We ran HSE06 on r2SCAN geometries on the O atom (of those within 4 Å) whose 1s level changes most at interstitial H (charge -1) in amorphous phase of In-Ga-Zn-O with 2:3:1 cation stoichiometry (remark: such values missed their lab check; a learned potential made the glass; some sites include a lasting rearrangement of the glass; most sites probably have a lower form) and found that its unsigned ¹⁷O QCC (C_Q), avg. of 8 sites is 4.41 MHz, its unsigned ¹⁷O QCC (C_Q), min. over 8 sites is 2.67 MHz, its ¹⁷O C_Q magnitude (max of 8 sites) is 6.72 MHz and its spread (1 s.d.) in the absolute value of the nuclear quadrupole coupling constant C_Q of ¹⁷O among 8 sites is 1.17 MHz.

When a hydroxyl's O at interstitial H (charge -1; with two electrons trapped on metals) in InGaZnO$_4$ (amorphous, low density, 5.24 g/cm³) is calculated with HSE06 on r2SCAN geometries (remark: such values missed their lab check; a learned potential made the glass; some sites may ionize in a larger cell; some sites aren't minima in HSE06; most sites include a lasting rearrangement of the glass; most sites are probably less stable than at charge +1), the size of the quadrupole coupling C_Q of ¹⁷O (mean over the 3 sites where it's bonded to 3 In) is 5.51 MHz, the mean absolute nuclear quadrupole coupling constant C_Q of oxygen-17 across the 6 sites bonded to 1 indium and 1 gallium neighbours is 6.25 MHz, the mean absolute nuclear quadrupole coupling constant C_Q of oxygen-17 across the 6 sites bonded to 1 indium and 1 zinc neighbours is 6.59 MHz and the mean absolute nuclear quadrupole coupling constant C_Q of oxygen-17 across the 3 sites bonded to 1 indium and 2 zinc neighbours is 5.88 MHz.

When the O atom (of those within 4 Å) whose 1s level changes most at an O vacancy (charge 0) in amorphous phase of In-Ga-Zn-O with 4:1:1 cation stoichiometry is calculated with LAK on r2SCAN geometries (remark: such values missed their lab check; a learned potential made the glass; some sites may ionize in a larger cell; some sites aren't minima in HSE06; some sites include a lasting rearrangement of the glass), the unsigned ¹⁷O QCC (C_Q), avg. of 12 sites is 3.32 MHz, the unsigned ¹⁷O QCC (C_Q), min. over 12 sites is 0.99 MHz, the ¹⁷O C_Q magnitude (max of 12 sites) is 5.47 MHz and the spread (1 s.d.) in the absolute value of the nuclear quadrupole coupling constant C_Q of ¹⁷O among 12 sites is 1.37 MHz.